Simulation summary

indium(II) telluride, 2D sheet, constrained to the InSe lattice by optB88-vdW → minimum optical phonon frequency ω<sub>min</sub> at the Γ point (imaginary modes negative) 31.52 1/cm